Formula  Symmetry  System  Method  Result  experiment
tetragonal Fe1 Ni4 Pd2 Pt1  P4mm, #99  -  PET-OMat-S (machine-learned potential)  lowest zone-center optical phonon frequency (negative if imaginary) 103.2 1/cm  -
rutile hafnium oxide  -  +3.6% uniaxial strain along [100]  DFT-PBEsol  lowest zone-center optical phonon frequency (negative if imaginary) 97.09 1/cm; relative permittivity ε<sub>r</sub> (electronic contribution, averaged over directions) 4.724  unstrained HfO2 (phase not stated): electronic permittivity = 4 (refractive index squared)
CaF2-type nickel disilicide  -  -  DFT-PBE  lowest zone-center optical phonon frequency (negative if imaginary) 296.7 1/cm  -
CdF2  -  sheet  DFT-PBE  lowest zone-center optical phonon frequency (negative if imaginary) 226.6 1/cm  -
thallium indium disulfide-III  -  -1% biaxial strain in the (11-20) plane  MACE-MPA-0 (machine-learned potential)  lowest zone-center optical phonon frequency (negative if imaginary) 30.69 1/cm  -
orthorhombic Nb1 Re1  Cmmm, #65  -  PET-OMat-S (machine-learned potential)  lowest zone-center optical phonon frequency (negative if imaginary) 144.9 1/cm  -
tetragonal PbTiO3  P4mm  +1.5% uniaxial strain along [110], other dimensions held  DFT-PBE  lowest zone-center optical phonon frequency (negative if imaginary) 90.42 1/cm; relative permittivity ε<sub>r</sub> (electronic contribution, averaged over directions) 6.076; orientationally averaged refractive index in the long-wavelength limit 2.465  unstrained PbTiO3 (P4mm): electronic permittivity = 6.25, refractive index = 2.6977 (at 589 nm)
γ-copper(I) bromide  -  +2% biaxial strain in the (001) plane  PET-OMAD-S (machine-learned potential)  lowest zone-center optical phonon frequency (negative if imaginary) 133.5 1/cm  -
trigonal ordered In<sub>0.25</sub>Ga<sub>0.75</sub>Te<sub>0.5</sub>Se<sub>0.5</sub>  P3m1, #156  -1.6% biaxial strain in the (0001) plane  SevenNet-0+D3(BJ) (machine-learned potential)  lowest zone-center optical phonon frequency (negative if imaginary) 14.79 1/cm  -
Al4AsSb3  P3m1  -  PET-MAD-S 1.6 (machine-learned potential)  lowest zone-center optical phonon frequency (negative if imaginary) 44.35 1/cm  -
monoclinic Ag2 Pb1 S4 Sn1  C2/m, #12  -  PET-OMat-S (machine-learned potential)  lowest zone-center optical phonon frequency (negative if imaginary) 57.24 1/cm  -
MgSiAs2  R-3m  +3% biaxial strain in the (0001) plane  DFT-PBE  lowest zone-center optical phonon frequency (negative if imaginary) 102.6 1/cm  -
hexagonal Hf1 Mo1 N2  P-6m2, #187  -  DFT (r2SCAN)  lowest zone-center optical phonon frequency (negative if imaginary) 78.55 1/cm  -
orthorhombic Cr1 N2 Ti1  Pmm2, #25  on the lattice of TiWN2  DFT-PBEsol  lowest zone-center optical phonon frequency (negative if imaginary) 223.4 1/cm  -
trigonal Ca1 Ga1 H1 Si1  P3m1, #156  on the lattice of CaGaGeH  DFT (r2SCAN)  lowest zone-center optical phonon frequency (negative if imaginary) 146.1 1/cm  -
hcp Re  P63/mmc  -  PET-OMat-S (machine-learned potential)  lowest zone-center optical phonon frequency (negative if imaginary) 104.2 1/cm  -
monoclinic ordered Hf<sub>0.5</sub>Zr<sub>0.5</sub>Cl<sub>2</sub>F<sub>2</sub>  P2, #3  -  SevenNet-l3i5+D3(BJ) (machine-learned potential)  lowest zone-center optical phonon frequency (negative if imaginary) 36.02 1/cm  -
tetragonal Ag1 Au1 Sb4 Y2  P-4m2, #115  -  PET-OMat-S (machine-learned potential)  lowest zone-center optical phonon frequency (negative if imaginary) 43.64 1/cm  -
ZrS<sub>2</sub> (zirconium disulfide)  -  sheet, +4.8% uniaxial strain in its plane, at right angles to a shortest lattice vector  DFT (r2SCAN)  lowest zone-center optical phonon frequency (negative if imaginary) 133.2 1/cm  -
tetragonal titanium hydride  -  -1% biaxial strain in the (110) plane  PET-OMat-S (machine-learned potential)  lowest zone-center optical phonon frequency (negative if imaginary) 1082 1/cm  -
trigonal C6 Nb1 Ta2 Ti3  P3m1, #156  -  PET-MAD-S 1.6 (machine-learned potential)  lowest zone-center optical phonon frequency (negative if imaginary) 83.17 1/cm  -
cubic perovskite KMgF3  Pm-3m  -  SevenNet-l3i5+D3(BJ) (machine-learned potential)  lowest zone-center optical phonon frequency (negative if imaginary) 150.6 1/cm  -
trigonal C2 Si1 Zr1  P3m1, #156  +1% biaxial strain in the (0001) plane  DFT-PBEsol  lowest zone-center optical phonon frequency (negative if imaginary) 38.73 1/cm  -
tetragonal Ni1 Pd2 Si6  I4/mmm, #139  on the lattice of Co2NiSi6  DFT-PBEsol  lowest zone-center optical phonon frequency (negative if imaginary) 69.59 1/cm  -